Calculated properties

Crystal  System  Functional  Remark  Result
an extra S atom in amorphous Ti35Si22N43  in one cell, at the highest saddle of the easiest endless path, with nearby atoms N 1.95, Ti 2.35, Ti 2.46, Ti 2.48, Ti 2.50, Ti 2.93 Å away, without zero-point energy  RPBE on rescaled r2SCAN geometries  not checked against measurements; the glass itself settled at a saddle, which makes this unsure; for H in metallic glasses such barriers are mostly above the measured ones; a learned potential made the glass  per-atom permeation barrier with respect to gaseous triplet S2 1.18 eV
an extra Ar atom in amorphous Ti37Al27C36  in one cell, at the highest saddle of the easiest endless path, with nearby atoms Ti 2.30, C 2.48, Al 2.56, Ti 2.63 Å away, without zero-point energy  r²SCAN  not checked against measurements; a saddle's energy may be too low, if the glass itself settled; an unconverged hop may be higher; for H in metallic glasses such barriers are mostly above the measured ones; a learned potential made the glass  permeation activation energy E_perm per argon atom, from the gas phase 6.62 eV
an extra N atom in amorphous Ta4N  in one cell, at the highest saddle of the easiest endless path, with nearby atoms Ta 1.98, Ta 1.99, Ta 2.04, Ta 2.08 Å away, without zero-point energy  r²SCAN  not checked against measurements; exchange with the host's own atoms wasn't searched, and may be easier; for H in metallic glasses such barriers are mostly above the measured ones; a learned potential made the glass  per-atom activation energy of the permeation coefficient with N2 gas as the reference state -0.33 eV; energy barrier to diffusion E_diff 2.44 eV
one additional F atom incorporated in an amorphous Ru37Ta37N26 matrix  mean of the supercells, without zero-point correction  PBEsol on rescaled r2SCAN geometries  not checked against measurements; for H in metallic glasses such barriers are mostly above the measured ones; a learned potential made the glass  per-atom activation energy of the permeation coefficient with F2 gas as the reference state -0.28 eV
one additional He atom incorporated in an amorphous Ta2N matrix  mean of the supercells, without zero-point correction  r²SCAN  not checked against measurements; a cell of the glass isn't fully settled; the settled glass's own saddles weren't calculated, which makes the barrier unsure; one hop may have a higher saddle; for H in metallic glasses such barriers are mostly above the measured ones; a learned potential made the glass  permeation activation energy E_perm per helium atom, from the gas phase 4.01 eV
one additional H atom incorporated in an amorphous Ru72B28 matrix  mean of the supercells, without zero-point correction  r²SCAN  this method missed its lab check on diffusion barriers; for H in metallic glasses such barriers are mostly above the measured ones; a learned potential made the glass  per-atom activation energy of the permeation coefficient with H2 gas as the reference state 0.71 eV; energy barrier to diffusion E_diff 0.68 eV
one additional N atom incorporated in an amorphous W2C matrix  single cell, transition state limiting the easiest percolating path, nearest neighbors C 1.84 Å and W 2.05, 2.07, 2.11, 2.13, 2.59 Å, ZPE not included  PBEsol on rescaled r2SCAN geometries  not checked against measurements; for H in metallic glasses such barriers are mostly above the measured ones; a learned potential made the glass  per-atom activation energy of the permeation coefficient with N2 gas as the reference state 1.10 eV; energy barrier to diffusion E_diff 2.52 eV
one additional B atom incorporated in an amorphous WN matrix  single cell, transition state limiting the easiest percolating path, nearest neighbors N 1.43 Å and W 2.11, 2.43, 2.55, 2.59, 2.69 Å, ZPE not included  RPBE on rescaled r2SCAN geometries  not checked against measurements; one hop may have a higher saddle; an unconverged hop may be higher; for H in metallic glasses such barriers are mostly above the measured ones; a learned potential made the glass  permeation activation energy of boron per atom, relative to α-rhombohedral B 1.88 eV